Cl2 Hf1 S1 Te1 (Cm, no. 8); rev-vdW-DF2; volume per atom: 25.2 Å³ per atom
Ag2 Ga2 S1 Se3 (P1, no. 1); r²SCAN; volume per atom: 23.8 Å³ per atom
S1 Sb1 Sc2 (Pmmn, no. 59); GGA-PBEsol; volume per atom: 21.0 Å³ per atom
barium calcium palladium oxide (Ba3CaPd2O6) (C2, no. 5); r²SCAN; volume per atom: 16.5 Å³ per atom
Pt6Al7InSi (P1); r²SCAN; volume per atom: 16.3 Å³ per atom
CsC2N5 (C2/c); HSE06 (remark: doubtful: it relaxed to a cell whose proportions differ from the given one's by over 8%); volume per atom: 18.9 Å³ per atom
Br2 Cl3 Cs2 Hg2 I1 (Pm, no. 6); GGA-PBEsol; volume per atom: 40.3 Å³ per atom
zirconium tin sulfide (ZrSnS4) (Imma, no. 74); optB88-vdW; volume per atom: 24.1 Å³ per atom
Co1 Mg2 Mn1 N2 Ni4 (I4/mmm, no. 139); r²SCAN (remark: not the ground state); volume per atom: 11.2 Å³ per atom
Cd2 S2 Se2 Sn1 (P1, no. 1); GGA-PBEsol; volume per atom: 26.2 Å³ per atom
PrRuGe (P4/nmm); GGA-PBEsol; volume per atom: 20.1 Å³ per atom
CrMo2C2 (C2/m); GGA-PBEsol; volume per atom: 10.7 Å³ per atom